Simulation summary

Within DFT (PBEsol), P on B's site in cubic BAs (space group F-43m) (neutral) (remark: rough, as its electronic state depends on the k-points) is found to have a shortest P–As distance around P (×4) of 2.35 Å.

adsorbed NH₂ on the (211) surface of iridium (supercell area of 1.09 nm²) was studied in rev-vdW-DF2, where its mean energy of formation per adsorbate from NH₃(g) and H₂(g) at 0.9 per nm² equals -1.30 eV, its mean energy of formation per adsorbate from NH₃(g) and H₂(g) at 3.7 per nm² equals -1.05 eV, its mean energy of formation per adsorbate from NH₃(g) and H₂(g) at 5.5 per nm² equals -0.85 eV, its mean energy of formation per adsorbate from NH₃(g) and H₂(g) at 7.3 per nm² equals -0.62 eV, its mean energy of formation per adsorbate from NH₃(g) and H₂(g) at 9.1 per nm² equals -0.47 eV and its mean energy of formation per adsorbate from NH₃(g) and H₂(g) at 11.0 per nm² equals -0.37 eV.